Relaxed structures from a DFT study of W on Si's site at the C core of the basal 30° Shockley partial in SiC (P63mc)

They can include metastable forms and reference structures, such as a clean host or a free molecule. Learned potentials proposed many of the starting structures, and made any amorphous part.

The defect in the dipole's cell (C448Si447W), relaxed in r2SCAN:
896
Lattice="19.1785 -20.1684 -0.681 18.2296 20.1684 0.7312 0 0 12.3107" pbc="T T T"
C 19.053 -2.833 0.145
Si 20.819 -2.199 0.124
C 15.377 -0.328 0.056
C 17.267 -17.956 0.2
Si 20.83 -17.331 0.208
C 20.898 -5.353 0.237
Si 19.106 -4.728 0.22
C 13.729 -2.851 0.243
C 24.433 -2.8 0.181
Si 15.482 -2.217 0.169
Si 26.209 -2.136 0.196
C 15.551 -15.434 0.288
C 20.885 -15.44 0.258
Si 19.111 -14.807 0.265
C 19.141 -12.912 0.293
C 24.5 -12.923 0.324
Si 15.584 -12.286 0.324
Si 20.925 -12.288 0.296
C 15.592 -10.401 0.321
C 20.933 -10.397 0.304
Si 17.369 -9.77 0.3
Si 22.714 -9.762 0.327
C 12.033 -7.888 0.346
C 17.361 -7.877 0.279
C 22.707 -7.861 0.318
Si 15.58 -7.257 0.29
Si 20.919 -7.243 0.282
C 15.558 -5.371 0.257
Si 13.777 -4.745 0.293
Si 24.474 -4.696 0.277
Si 10.199 -2.261 0.335
C 13.806 -12.903 0.363
C 10.258 -10.39 0.423
C 26.288 -10.401 0.391
Si 12.037 -9.771 0.37
Si 10.255 -7.278 0.407
Si 26.285 -7.21 0.395
C 10.25 -5.403 0.407
C 26.281 -5.299 0.36
Si 28.071 -9.765 0.458
C 28.067 -7.854 0.482
Si 8.477 -4.788 0.506
Si 29.895 -4.697 0.547
C 31.672 -5.349 0.601
C 8.47 -2.921 0.569
C 29.939 -2.8 0.606
C 3.212 -2.846 0.68
Si 4.989 -2.222 0.67
Si 31.752 -2.191 0.695
C 5.049 -0.326 0.788
C 31.878 -0.296 0.842
Si 3.308 0.313 0.802
Si 8.591 0.255 0.767
Si 35.416 0.322 0.847
Si 30.141 0.345 0.913
C 3.419 2.204 0.893
C 8.824 2.143 1.046
C 30.202 2.243 1.027
Si 7.037 2.802 0.975
Si 33.737 2.846 0.966
C 7.083 4.696 1.016
Si 5.298 5.344 0.98
Si 28.48 2.972 1.142
Si 32.017 5.375 1.07
C 10.693 7.223 1.139
Si 7.111 7.864 1.052
C 28.491 4.828 1.163
Si 10.706 5.315 1.152
Si 26.711 5.421 1.239
C 26.709 7.298 1.231
Si 12.477 7.86 1.214
Si 28.489 7.906 1.17
C 12.466 9.759 1.221
Si 24.927 10.399 1.227
C 24.928 12.28 1.223
C 25 2.253 1.314
C 12.501 4.689 1.266
C 23.184 4.753 1.32
Si 16.08 5.351 1.326
Si 21.407 5.373 1.34
C 16.054 7.248 1.285
C 21.385 7.265 1.309
Si 17.83 7.877 1.305
Si 23.155 7.897 1.284
C 17.819 9.766 1.295
C 23.15 9.776 1.267
Si 14.25 10.393 1.266
Si 19.597 10.399 1.295
C 14.253 12.293 1.287
C 19.602 12.292 1.305
Si 12.473 12.925 1.253
Si 17.827 12.916 1.314
Si 23.157 12.906 1.274
C 17.85 14.805 1.347
C 23.17 14.788 1.309
Si 16.079 15.439 1.345
Si 21.406 15.429 1.346
Si 25.075 0.353 1.434
C 14.343 2.192 1.415
C 19.709 2.216 1.422
Si 12.53 2.788 1.357
Si 17.921 2.837 1.419
Si 23.226 2.865 1.368
C 17.868 4.727 1.355
C 16.129 17.334 1.408
Si 17.918 17.964 1.428
C 23.345 -0.297 1.521
Si 19.806 0.321 1.523
C 17.996 19.86 1.51
C 12.646 -0.346 1.648
C 18.056 -0.321 1.555
Si 14.437 0.298 1.573
C 19.927 -17.958 1.734
Si 18.163 -17.327 1.748
C 16.392 -2.845 1.708
C 21.732 -2.823 1.686
Si 18.149 -2.21 1.669
Si 23.502 -2.181 1.684
C 18.214 -15.438 1.799
Si 16.445 -14.804 1.827
Si 21.789 -14.812 1.808
C 21.817 -12.914 1.834
Si 18.251 -12.289 1.836
C 18.26 -10.401 1.838
Si 20.039 -9.767 1.839
C 14.694 -7.879 1.839
C 20.031 -7.871 1.822
Si 18.247 -7.252 1.811
C 12.892 -5.375 1.85
C 18.225 -5.364 1.77
C 23.583 -5.334 1.817
Si 16.44 -4.738 1.777
Si 21.783 -4.718 1.77
C 27.207 -2.721 1.816
Si 12.815 -2.227 1.778
C 16.471 -12.912 1.854
Si 12.924 -12.274 1.911
Si 23.605 -12.291 1.859
C 12.928 -10.397 1.901
C 23.61 -10.395 1.874
Si 14.702 -9.77 1.862
Si 25.394 -9.758 1.92
C 25.388 -7.847 1.924
Si 12.912 -7.262 1.873
Si 23.598 -7.23 1.862
Si 11.11 -4.748 1.929
Si 27.191 -4.653 1.905
C 11.056 -2.827 1.928
Si 9.365 -9.773 1.97
C 9.362 -7.896 1.952
Si 7.587 -7.278 2.023
Si 28.966 -7.222 2.038
C 7.593 -5.405 2.051
C 28.975 -5.317 2.054
Si 5.833 -4.752 2.115
Si 29.051 -2.158 2.146
Si 32.58 -4.721 2.165
C 5.861 -2.859 2.184
C 32.63 -2.824 2.233
Si 7.643 -2.256 2.15
Si 2.342 -2.209 2.232
Si 34.429 -2.2 2.274
C 7.752 -0.36 2.315
C 2.409 -0.313 2.319
Si 0.659 0.32 2.333
Si 5.985 0.292 2.333
Si 27.635 0.551 2.348
C 34.517 -0.305 2.374
Si 32.76 0.33 2.408
C 29.273 -0.293 2.457
C 6.109 2.182 2.477
C 32.844 2.22 2.5
Si 4.333 2.825 2.453
C 4.389 4.718 2.503
Si 31.091 2.862 2.568
C 9.792 4.655 2.65
C 31.125 4.751 2.615
Si 8 5.315 2.58
C 8.008 7.226 2.597
C 27.62 2.37 2.705
Si 9.773 2.737 2.658
Si 29.37 5.419 2.694
C 29.377 7.296 2.701
Si 9.793 7.856 2.666
C 9.787 9.76 2.688
Si 25.853 2.919 2.823
C 25.828 4.791 2.797
Si 13.401 5.333 2.803
Si 24.056 5.397 2.843
C 13.378 7.235 2.766
C 18.723 7.256 2.85
C 24.044 7.282 2.82
Si 15.157 7.869 2.813
Si 20.495 7.885 2.846
Si 25.819 7.904 2.776
C 15.145 9.762 2.81
C 20.486 9.77 2.832
C 25.816 9.778 2.757
Si 11.57 10.397 2.751
Si 16.927 10.396 2.832
Si 22.262 10.402 2.811
C 11.569 12.303 2.777
C 16.931 12.292 2.847
C 22.266 12.289 2.815
Si 15.153 12.917 2.836
Si 20.494 12.914 2.844
C 11.604 2.139 2.894
C 22.36 2.23 2.926
Si 15.245 2.825 2.941
Si 20.581 2.848 2.946
C 15.195 4.716 2.865
C 20.53 4.737 2.89
Si 18.749 5.362 2.886
C 15.177 14.809 2.868
C 20.514 14.801 2.879
Si 18.747 15.436 2.896
C 26.054 -0.247 2.988
Si 22.449 0.335 3.039
C 17.043 2.207 2.967
C 18.79 17.33 2.957
C 15.405 -0.334 3.1
C 20.704 -0.311 3.08
Si 17.152 0.311 3.069
C 19.054 -2.834 3.222
Si 15.492 -2.223 3.233
Si 20.817 -2.199 3.202
C 17.267 -17.956 3.277
Si 20.831 -17.331 3.286
C 20.885 -15.441 3.337
Si 19.111 -14.808 3.343
C 15.565 -5.376 3.331
C 20.898 -5.354 3.315
Si 19.107 -4.729 3.297
C 13.744 -2.867 3.3
C 24.449 -2.787 3.258
Si 26.236 -2.117 3.279
Si 11.782 0.251 3.264
C 15.552 -15.433 3.365
C 13.807 -12.903 3.439
C 19.14 -12.913 3.371
C 24.499 -12.922 3.401
Si 15.585 -12.288 3.4
Si 20.925 -12.289 3.374
C 15.593 -10.404 3.396
C 20.932 -10.398 3.382
Si 12.037 -9.775 3.446
Si 17.37 -9.772 3.377
Si 22.714 -9.763 3.405
C 12.033 -7.894 3.423
C 17.363 -7.879 3.355
C 22.706 -7.862 3.396
Si 15.584 -7.261 3.367
Si 20.919 -7.244 3.36
C 26.283 -5.299 3.436
Si 13.784 -4.758 3.364
Si 24.479 -4.689 3.354
C 10.257 -10.391 3.5
C 26.288 -10.402 3.469
Si 28.071 -9.765 3.536
Si 10.252 -7.288 3.476
Si 26.285 -7.21 3.472
C 10.246 -5.418 3.477
C 28.067 -7.853 3.559
Si 8.475 -4.792 3.588
Si 29.893 -4.699 3.63
Si 10.224 -2.315 3.584
C 31.671 -5.349 3.68
C 8.469 -2.918 3.663
C 29.935 -2.802 3.697
Si 4.99 -2.221 3.744
C 3.213 -2.845 3.754
Si 31.747 -2.186 3.779
C 5.06 -0.326 3.842
C 31.858 -0.292 3.938
Si 3.314 0.312 3.866
Si 8.578 0.264 3.914
Si 35.418 0.322 3.925
Si 30.101 0.353 4.008
C 3.421 2.204 3.971
Si 33.738 2.847 4.043
C 8.809 2.142 4.126
C 30.204 2.241 4.111
Si 7.03 2.804 4.054
C 7.081 4.697 4.095
Si 5.298 5.345 4.058
Si 32.018 5.375 4.147
Si 7.111 7.862 4.13
C 10.212 -0.506 4.164
Si 28.474 2.928 4.229
C 28.486 4.803 4.244
Si 10.703 5.301 4.214
C 10.693 7.216 4.213
Si 28.488 7.906 4.248
C 12.508 4.691 4.332
Si 26.713 5.415 4.318
C 26.71 7.295 4.308
Si 12.476 7.858 4.289
C 12.466 9.757 4.298
C 23.15 9.775 4.344
Si 14.25 10.392 4.343
Si 24.926 10.398 4.304
C 24.927 12.279 4.3
Si 12.472 12.925 4.331
Si 23.157 12.908 4.349
C 25 2.262 4.388
Si 12.543 2.797 4.418
Si 23.226 2.866 4.443
C 17.87 4.727 4.432
C 23.183 4.754 4.397
Si 16.083 5.352 4.402
Si 21.406 5.373 4.417
C 16.055 7.248 4.362
C 21.385 7.265 4.386
Si 17.83 7.877 4.382
Si 23.155 7.896 4.361
C 17.819 9.766 4.373
Si 19.597 10.399 4.373
C 14.253 12.293 4.364
C 19.602 12.292 4.382
Si 17.827 12.916 4.391
C 17.851 14.805 4.425
C 23.171 14.791 4.383
Si 16.08 15.439 4.423
Si 21.407 15.431 4.422
Si 25.114 0.37 4.495
C 14.365 2.192 4.484
C 19.711 2.216 4.499
Si 17.925 2.837 4.495
C 16.129 17.334 4.485
Si 17.918 17.964 4.506
C 18.056 -0.32 4.631
C 23.364 -0.288 4.582
Si 14.546 0.296 4.631
Si 19.806 0.32 4.6
C 17.996 19.86 4.589
Si 18.15 -2.209 4.745
C 12.854 -0.371 4.702
C 19.93 -17.959 4.812
Si 18.165 -17.329 4.826
C 18.227 -5.365 4.847
Si 21.785 -4.716 4.846
C 16.394 -2.846 4.782
C 21.735 -2.82 4.761
Si 12.879 -2.267 4.848
Si 23.506 -2.173 4.757
C 18.214 -15.439 4.877
Si 16.445 -14.805 4.905
Si 21.789 -14.811 4.886
C 16.471 -12.912 4.932
C 21.818 -12.914 4.912
Si 18.251 -12.29 4.914
Si 23.606 -12.294 4.937
C 18.26 -10.402 4.916
Si 14.709 -9.779 4.94
Si 20.039 -9.768 4.917
C 14.708 -7.896 4.916
C 20.031 -7.872 4.9
Si 12.932 -7.291 4.949
Si 18.248 -7.253 4.888
Si 23.598 -7.23 4.938
C 12.931 -5.425 4.925
C 23.583 -5.335 4.892
Si 16.442 -4.74 4.853
C 27.198 -2.731 4.897
Si 12.925 -12.275 4.988
C 12.93 -10.398 4.978
C 23.611 -10.396 4.952
Si 9.365 -9.775 5.047
Si 25.394 -9.759 4.998
C 9.363 -7.899 5.029
C 25.389 -7.847 5.001
Si 11.157 -4.845 4.998
Si 27.188 -4.657 4.983
C 11.173 -3.016 4.99
Si 7.587 -7.281 5.1
Si 28.965 -7.224 5.117
C 7.589 -5.409 5.129
C 28.973 -5.32 5.133
Si 5.828 -4.758 5.193
Si 32.582 -4.722 5.242
Si 7.603 -2.253 5.225
Si 29.022 -2.147 5.225
C 5.842 -2.871 5.262
C 32.635 -2.827 5.309
Si 2.347 -2.209 5.31
Si 34.431 -2.2 5.351
C 7.616 -0.36 5.368
C 2.424 -0.313 5.395
C 34.523 -0.306 5.449
Si 0.666 0.318 5.41
Si 5.926 0.299 5.416
C 29.161 -0.262 5.518
Si 32.771 0.332 5.477
Si 4.332 2.83 5.532
C 6.101 2.187 5.558
C 32.847 2.221 5.578
Si 31.095 2.864 5.642
C 4.388 4.72 5.581
Si 9.805 2.733 5.712
C 9.802 4.651 5.721
C 31.126 4.752 5.692
Si 8.006 5.309 5.654
C 8.01 7.221 5.674
Si 9.795 7.852 5.741
C 27.591 2.373 5.778
Si 29.372 5.421 5.763
C 13.378 7.235 5.842
C 29.378 7.297 5.776
C 9.788 9.757 5.764
C 25.815 9.777 5.835
Si 11.57 10.395 5.828
C 10.262 -0.528 5.932
C 11.652 2.153 5.949
Si 25.838 2.929 5.898
C 15.198 4.717 5.942
C 25.822 4.798 5.876
Si 13.403 5.334 5.877
Si 24.052 5.4 5.921
C 18.723 7.256 5.928
C 24.042 7.283 5.898
Si 15.158 7.869 5.89
Si 20.495 7.884 5.924
Si 25.818 7.903 5.853
C 15.145 9.761 5.888
C 20.487 9.77 5.909
Si 16.927 10.395 5.91
Si 22.263 10.402 5.888
C 11.569 12.302 5.855
C 16.931 12.292 5.925
C 22.267 12.29 5.892
Si 15.153 12.916 5.913
Si 20.495 12.915 5.922
C 15.178 14.808 5.946
C 25.948 -0.284 6.045
C 17.05 2.208 6.044
C 22.363 2.23 6.004
Si 15.254 2.828 6.014
Si 20.583 2.847 6.024
C 20.531 4.736 5.968
Si 18.749 5.362 5.964
C 20.515 14.801 5.956
Si 18.748 15.436 5.974
C 18.792 17.331 6.035
Si 22.46 0.336 6.109
Si 27.59 0.555 6.142
C 15.437 -0.333 6.193
C 20.71 -0.311 6.157
Si 11.898 0.259 6.16
Si 17.171 0.312 6.159
C 19.054 -2.833 6.3
C 24.432 -2.8 6.337
Si 15.509 -2.223 6.317
Si 20.819 -2.199 6.279
C 17.267 -17.956 6.355
Si 20.833 -17.333 6.366
C 15.551 -15.434 6.444
C 20.887 -15.442 6.415
Si 19.113 -14.809 6.422
C 19.141 -12.913 6.449
C 17.366 -7.881 6.434
Si 15.588 -7.265 6.445
Si 20.919 -7.244 6.437
C 15.573 -5.381 6.411
C 20.898 -5.353 6.392
Si 13.794 -4.767 6.442
Si 19.107 -4.729 6.375
Si 24.473 -4.696 6.432
C 13.767 -2.877 6.387
Si 26.208 -2.136 6.351
C 13.806 -12.904 6.518
C 24.504 -12.929 6.478
Si 15.585 -12.289 6.479
Si 20.926 -12.29 6.452
C 15.594 -10.406 6.476
C 20.933 -10.398 6.46
C 26.289 -10.404 6.547
Si 12.038 -9.779 6.525
Si 17.371 -9.773 6.455
Si 22.714 -9.763 6.483
C 12.036 -7.9 6.501
C 22.707 -7.861 6.474
C 26.281 -5.299 6.515
Si 10.267 -2.344 6.474
C 10.257 -10.392 6.579
Si 28.071 -9.766 6.613
C 28.067 -7.854 6.637
Si 10.253 -7.301 6.558
Si 26.285 -7.21 6.551
C 10.25 -5.438 6.553
Si 8.484 -4.794 6.653
Si 29.895 -4.697 6.702
C 8.496 -2.917 6.705
C 31.672 -5.349 6.757
C 3.213 -2.846 6.835
C 29.939 -2.801 6.762
Si 4.991 -2.223 6.826
Si 31.752 -2.191 6.85
Si 8.681 0.216 6.838
C 5.061 -0.329 6.941
C 31.878 -0.296 6.997
Si 3.317 0.311 6.957
Si 35.416 0.322 7.003
Si 30.141 0.345 7.068
C 3.424 2.202 7.051
Si 7.058 2.779 7.124
Si 33.737 2.846 7.122
Si 5.306 5.335 7.134
C 8.863 2.106 7.187
C 30.202 2.243 7.183
C 7.096 4.679 7.171
Si 32.017 5.375 7.226
Si 7.113 7.859 7.206
Si 28.48 2.972 7.298
C 28.491 4.828 7.318
Si 10.709 5.303 7.285
C 10.694 7.216 7.289
Si 28.488 7.904 7.326
C 12.511 4.696 7.408
Si 26.71 5.42 7.395
C 16.054 7.248 7.44
C 26.709 7.297 7.386
Si 12.477 7.857 7.366
Si 23.155 7.896 7.439
C 12.466 9.756 7.376
C 23.15 9.775 7.422
Si 14.25 10.392 7.421
Si 24.927 10.398 7.383
C 14.253 12.292 7.442
C 24.928 12.279 7.379
Si 12.472 12.925 7.408
Si 23.157 12.906 7.428
C 25 2.253 7.469
Si 12.561 2.804 7.481
Si 23.225 2.865 7.524
C 17.869 4.727 7.511
C 23.183 4.753 7.476
Si 16.081 5.352 7.481
Si 21.406 5.373 7.496
C 21.385 7.264 7.465
Si 17.83 7.877 7.46
C 17.819 9.766 7.45
Si 19.597 10.399 7.45
C 19.602 12.292 7.46
Si 17.827 12.915 7.469
C 17.85 14.805 7.502
C 23.171 14.787 7.462
Si 16.079 15.439 7.501
Si 21.407 15.429 7.501
Si 25.074 0.353 7.59
C 14.371 2.194 7.557
C 19.711 2.217 7.578
Si 17.924 2.838 7.575
C 16.128 17.334 7.563
Si 17.917 17.964 7.584
C 12.792 -0.36 7.73
C 18.063 -0.32 7.718
C 23.343 -0.297 7.677
Si 14.524 0.299 7.695
Si 19.811 0.321 7.683
C 17.995 19.859 7.665
C 21.731 -2.822 7.843
Si 18.154 -2.209 7.828
Si 23.501 -2.181 7.84
C 19.928 -17.959 7.889
Si 18.164 -17.328 7.903
C 18.228 -5.365 7.926
Si 16.444 -4.739 7.934
Si 21.783 -4.717 7.926
C 16.397 -2.845 7.868
Si 12.863 -2.252 7.909
C 18.214 -15.439 7.955
Si 16.445 -14.805 7.982
Si 21.793 -14.816 7.963
C 16.471 -12.913 8.011
C 21.82 -12.917 7.99
Si 18.252 -12.29 7.992
Si 23.608 -12.296 8.014
C 18.261 -10.402 7.995
C 23.611 -10.398 8.029
Si 14.706 -9.776 8.018
Si 20.039 -9.768 7.995
C 14.703 -7.889 7.994
C 20.032 -7.872 7.978
Si 12.925 -7.28 8.027
Si 18.249 -7.253 7.966
Si 23.598 -7.23 8.017
C 12.918 -5.404 8.002
C 23.582 -5.334 7.973
C 11.13 -2.934 8.02
C 27.207 -2.721 7.971
Si 12.924 -12.275 8.068
C 12.929 -10.399 8.058
Si 9.365 -9.775 8.127
Si 25.394 -9.76 8.075
C 9.364 -7.9 8.112
C 25.388 -7.848 8.079
Si 11.142 -4.809 8.057
Si 27.191 -4.654 8.06
Si 7.59 -7.278 8.178
Si 28.966 -7.222 8.194
C 7.597 -5.403 8.204
C 28.975 -5.317 8.21
Si 5.833 -4.758 8.268
Si 32.58 -4.721 8.32
C 5.864 -2.87 8.335
Si 7.648 -2.268 8.284
Si 29.051 -2.158 8.302
C 32.63 -2.824 8.388
Si 2.342 -2.21 8.386
Si 34.428 -2.2 8.429
C 7.77 -0.401 8.421
C 2.41 -0.315 8.47
C 34.517 -0.305 8.53
Si 0.66 0.318 8.486
Si 6.021 0.27 8.488
Si 27.635 0.551 8.503
C 29.273 -0.292 8.613
Si 32.759 0.33 8.563
C 6.134 2.168 8.634
Si 4.346 2.816 8.607
C 32.843 2.22 8.656
Si 31.091 2.862 8.724
C 4.397 4.71 8.658
Si 8.008 5.305 8.729
Si 9.842 2.739 8.766
C 9.806 4.652 8.796
C 31.125 4.751 8.771
Si 29.37 5.419 8.849
C 8.011 7.218 8.752
Si 9.795 7.852 8.818
C 9.788 9.756 8.842
C 27.62 2.369 8.861
C 13.377 7.235 8.921
C 29.377 7.296 8.857
Si 25.818 7.903 8.931
C 25.816 9.776 8.913
Si 11.57 10.395 8.906
C 11.569 12.302 8.932
C 11.668 2.164 9.018
Si 25.853 2.918 8.979
C 15.195 4.716 9.021
C 20.529 4.737 9.047
C 25.828 4.791 8.952
Si 13.401 5.335 8.957
Si 18.748 5.362 9.043
Si 24.055 5.397 8.999
C 18.722 7.256 9.006
C 24.044 7.282 8.976
Si 15.157 7.869 8.968
Si 20.495 7.884 9.002
C 15.145 9.761 8.966
C 20.486 9.77 8.987
Si 16.926 10.395 8.987
Si 22.262 10.401 8.966
C 16.931 12.292 9.003
C 22.266 12.288 8.969
Si 15.152 12.917 8.991
Si 20.494 12.914 8.999
C 15.177 14.808 9.024
C 20.514 14.8 9.033
C 26.054 -0.247 9.144
C 17.044 2.208 9.124
C 22.359 2.23 9.083
Si 15.248 2.826 9.096
Si 20.58 2.848 9.104
Si 18.747 15.435 9.051
C 18.79 17.329 9.112
C 20.702 -0.311 9.241
Si 11.928 0.285 9.231
Si 17.154 0.312 9.236
Si 22.448 0.336 9.197
C 15.405 -0.329 9.271
C 17.267 -17.956 9.432
Si 20.833 -17.333 9.44
C 19.052 -2.833 9.383
C 24.449 -2.787 9.413
Si 15.494 -2.219 9.394
Si 20.816 -2.198 9.361
Si 26.236 -2.117 9.435
C 10.38 -0.583 9.405
C 15.552 -15.433 9.521
C 20.887 -15.442 9.491
Si 19.113 -14.809 9.498
C 19.141 -12.913 9.526
Si 20.926 -12.29 9.529
C 20.933 -10.398 9.537
Si 17.37 -9.771 9.533
C 17.363 -7.879 9.511
Si 15.584 -7.26 9.523
Si 20.919 -7.244 9.516
C 15.565 -5.374 9.488
C 20.897 -5.353 9.472
Si 13.784 -4.756 9.521
Si 19.105 -4.728 9.455
Si 24.479 -4.689 9.509
C 13.744 -2.861 9.462
C 13.807 -12.903 9.596
C 24.504 -12.928 9.556
Si 15.585 -12.288 9.557
C 15.594 -10.404 9.554
C 26.289 -10.403 9.624
Si 12.038 -9.774 9.603
Si 22.714 -9.763 9.56
C 12.036 -7.892 9.579
C 22.706 -7.863 9.552
Si 10.256 -7.284 9.634
Si 26.285 -7.21 9.627
C 10.256 -5.41 9.631
C 26.283 -5.299 9.591
Si 10.284 -2.389 9.604
C 10.258 -10.389 9.658
Si 28.072 -9.766 9.69
C 28.067 -7.854 9.714
Si 8.481 -4.79 9.74
C 31.672 -5.349 9.835
Si 29.893 -4.699 9.785
C 8.491 -2.906 9.806
C 3.212 -2.847 9.907
C 29.935 -2.802 9.852
Si 4.991 -2.229 9.892
Si 31.747 -2.186 9.935
C 5.059 -0.334 9.984
Si 3.315 0.309 10.014
C 31.858 -0.292 10.093
Si 35.418 0.322 10.08
C 3.425 2.2 10.123
W 8.939 0.231 10.23
Si 30.101 0.353 10.163
Si 7.03 2.786 10.211
Si 33.738 2.847 10.199
Si 5.303 5.337 10.212
C 8.911 2.209 10.313
C 30.204 2.241 10.267
C 7.097 4.682 10.251
Si 32.018 5.375 10.303
Si 7.113 7.861 10.283
Si 28.474 2.929 10.384
C 28.486 4.803 10.4
Si 10.707 5.306 10.371
C 10.692 7.217 10.367
Si 12.476 7.857 10.445
Si 28.488 7.907 10.404
C 24.999 2.262 10.544
C 12.507 4.697 10.491
Si 26.713 5.416 10.473
C 16.053 7.247 10.519
C 21.385 7.265 10.542
C 26.71 7.295 10.464
Si 17.829 7.877 10.538
Si 23.155 7.897 10.517
C 12.466 9.756 10.454
C 17.818 9.766 10.528
C 23.15 9.776 10.499
Si 14.25 10.392 10.499
Si 19.597 10.399 10.528
Si 24.927 10.399 10.46
C 14.253 12.293 10.52
C 19.602 12.292 10.537
C 24.928 12.28 10.455
Si 12.472 12.925 10.486
Si 17.827 12.915 10.547
Si 23.157 12.905 10.504
C 23.17 14.785 10.536
C 14.359 2.196 10.642
Si 12.548 2.807 10.576
Si 23.226 2.866 10.599
C 17.866 4.726 10.59
C 23.183 4.754 10.553
Si 16.078 5.35 10.56
Si 21.406 5.374 10.573
C 17.851 14.804 10.58
Si 16.08 15.439 10.578
Si 21.406 15.428 10.576
C 16.129 17.334 10.641
C 23.365 -0.288 10.738
Si 25.114 0.37 10.651
C 19.707 2.216 10.658
Si 17.919 2.837 10.655
Si 17.918 17.964 10.661
C 17.997 19.859 10.743
C 12.772 -0.343 10.846
C 18.044 -0.319 10.799
Si 14.501 0.301 10.796
Si 19.799 0.32 10.762
C 16.383 -2.84 10.948
C 21.735 -2.82 10.918
Si 18.144 -2.208 10.907
Si 23.507 -2.173 10.912
C 19.93 -17.959 10.966
Si 18.164 -17.329 10.98
C 18.214 -15.439 11.032
Si 21.788 -14.811 11.04
Si 18.246 -7.251 11.045
C 18.222 -5.363 11.005
C 23.583 -5.334 11.047
Si 16.436 -4.735 11.013
Si 21.785 -4.716 11.002
Si 12.853 -2.237 11.001
Si 16.445 -14.805 11.06
C 16.471 -12.911 11.088
C 21.818 -12.914 11.067
Si 12.925 -12.273 11.145
Si 18.251 -12.289 11.069
Si 23.607 -12.294 11.092
C 12.929 -10.395 11.135
C 18.26 -10.401 11.072
C 23.611 -10.396 11.106
Si 14.706 -9.773 11.096
Si 20.038 -9.767 11.072
C 14.702 -7.887 11.071
C 20.03 -7.871 11.056
Si 12.925 -7.275 11.106
Si 23.598 -7.23 11.093
C 12.918 -5.401 11.083
Si 27.189 -4.657 11.138
C 11.137 -2.943 11.147
C 27.198 -2.731 11.052
Si 9.367 -9.769 11.205
Si 25.394 -9.759 11.152
C 9.366 -7.889 11.189
C 25.389 -7.847 11.156
Si 11.145 -4.802 11.16
Si 7.588 -7.277 11.255
Si 28.965 -7.224 11.272
C 7.59 -5.404 11.283
C 28.973 -5.32 11.288
Si 5.823 -4.765 11.346
Si 32.582 -4.722 11.397
C 5.831 -2.883 11.412
Si 7.591 -2.28 11.397
Si 29.022 -2.147 11.38
C 32.635 -2.827 11.464
Si 2.348 -2.21 11.464
Si 34.431 -2.2 11.506
C 2.425 -0.314 11.547
C 7.554 -0.422 11.613
C 34.524 -0.306 11.605
Si 0.666 0.318 11.564
Si 5.902 0.291 11.554
Si 32.771 0.331 11.632
C 29.162 -0.262 11.673
C 6.103 2.181 11.71
C 32.847 2.221 11.733
Si 4.329 2.83 11.685
C 4.389 4.719 11.735
Si 31.095 2.864 11.798
C 31.126 4.752 11.847
Si 8.003 5.317 11.816
C 8.008 7.226 11.83
C 27.592 2.373 11.934
Si 9.833 2.791 11.939
C 9.804 4.682 11.894
Si 29.372 5.422 11.918
C 29.378 7.298 11.931
Si 9.795 7.854 11.898
C 9.788 9.758 11.92
C 25.823 4.798 12.031
Si 13.396 5.332 12.042
C 13.375 7.234 12.001
Si 15.156 7.868 12.047
Si 25.819 7.905 12.008
C 15.144 9.761 12.043
C 25.817 9.78 11.99
Si 11.571 10.396 11.984
Si 22.263 10.402 12.044
C 11.569 12.302 12.01
C 22.267 12.29 12.048
C 11.638 2.175 12.114
Si 25.838 2.929 12.054
C 15.191 4.715 12.102
C 20.53 4.736 12.123
Si 18.749 5.362 12.12
Si 24.053 5.401 12.076
C 18.723 7.256 12.083
C 24.043 7.285 12.053
Si 20.495 7.885 12.079
C 20.486 9.77 12.065
Si 16.926 10.395 12.065
C 16.931 12.291 12.08
Si 15.153 12.916 12.069
Si 20.495 12.914 12.077
C 15.178 14.808 12.101
C 20.515 14.801 12.112
Si 18.748 15.436 12.129
C 25.949 -0.284 12.2
C 17.036 2.207 12.205
C 22.362 2.23 12.159
Si 15.238 2.824 12.18
Si 20.581 2.848 12.18
C 18.793 17.331 12.19
C 10.08 -0.437 12.276
C 20.71 -0.311 12.312
Si 11.771 0.272 12.318
Si 17.136 0.312 12.323
Si 22.459 0.336 12.264
Si 27.59 0.555 12.297
